DFT results

formula; symmetry; case; method; N(E) within ~0.2 eV of E_F [states/eV per atom]
SiGe2C; P-4m2; +0.5% uniaxial strain along [100]; SCAN; 0.050